We ran DFT-r2SCAN on NaInAs2O7 [#15] and found that its conduction-band effective mass at 20° from the a axis is 0.38 m_0, its electron effective mass me* along the b direction is 0.41 m_0 and its me* at 20° from the ab-plane normal is 0.42 m_0.

We ran r²SCAN+rVV10 on C10H2Ag4O8 [#14] and found that its electron effective mass me* along the b direction is 3.7 m_0, its conduction-band effective mass at 12° from the a axis is 4.0 m_0 and its me* at 12° from the ab-plane normal is 15 m_0.

We ran r²SCAN+rVV10 on C9H10N2O [#2] and found that its effective mass of electrons (18° from the normal to the a–c plane) is 4.3 m_0, its electron effective mass at 4° from the c axis is 5.1 m_0 and its effective electron mass at 9° to the a* axis is 24 m_0.

We ran r²SCAN+U on Ca2MnF6 [#136] and found that its me* in the ab plane is 0.59 m_0 and its effective mass of electrons along the crystallographic c axis is 0.58 m_0.

We ran r²SCAN+rVV10 on C9H9ClN4O [#2] and found that its conduction-band effective mass at 18° from [101] is 2.2 m_0, its conduction-band effective mass at 32° from the a axis is 5.3 m_0 and its effective mass of electrons (11° from the normal to the a–c plane) is 13 m_0.

When GdP5 [P21/m] is calculated with DFT-r2SCAN, the conduction-band effective mass at 16° from [101] is 0.35 m_0, the conduction-band effective mass at 11° from [10−1] is 0.52 m_0 and the electron effective mass me* along the b direction is 1.1 m_0.

We ran r²SCAN+rVV10 on Ca4AsBr5 [C2/m] and found that its electron effective mass me* along the b direction is 0.33 m_0, its effective mass of electrons along the crystallographic c axis is 0.42 m_0 and its effective mass of electrons normal to the (100) plane is 5.2 m_0.

When chalcopyrite ZnGeSb2 [#122] is calculated with r²SCAN+rVV10, the me* in the ab plane is 0.077 m_0 and the effective mass of electrons along the crystallographic c axis is 0.067 m_0.

We ran r²SCAN+U on MnHfV2O6 [#1] and found that its effective electron mass at 24° to the a* axis is 4.2 m_0, its conduction-band effective mass at 11° from [10−1] is 9.9 m_0 and its conduction-band effective mass at 19° from [01−1] is 14 m_0.

When CrZrTiO6 [#102] is calculated with r²SCAN+U, the me* in the ab plane is 5.1 m_0 and the effective mass of electrons along the crystallographic c axis is 3.7 m_0.

When LaYF6 [P42/m] is calculated with DFT-r2SCAN, the effective mass of electrons along the crystallographic c axis is 11 m_0.

When Li6NBr2Cl [#87] is calculated with DFT-r2SCAN, the me* in the ab plane is 0.40 m_0 and the effective mass of electrons along the crystallographic c axis is 0.38 m_0.

We ran DFT-r2SCAN on CsBiMo2O8 (cesium bismuth molybdate) [#147] and found that its me* in the ab plane is 2.4 m_0 and its effective mass of electrons along the crystallographic c axis is 6.3 m_0.

We ran r²SCAN+U on Li2CrO2 [#71] and found that its electron effective mass me* along the b direction is 0.49 m_0, its a-axis electron effective mass is 10 m_0 and its effective mass of electrons along the crystallographic c axis is 18 m_0.

When Rb2CdPuSe4 [#10] is calculated with r²SCAN+rVV10, the electron effective mass me* along the b direction is 7.4 m_0, the conduction-band effective mass at 2° from [10−1] is 15 m_0 and the conduction-band effective mass at 7° from [101] is 30 m_0.

We ran DFT-r2SCAN on Na2CePuS4 [#10] and found that its electron effective mass at 11° from the c axis is 13 m_0, its electron effective mass me* along the b direction is 16 m_0 and its effective electron mass at 11° to the a* axis is 34 m_0.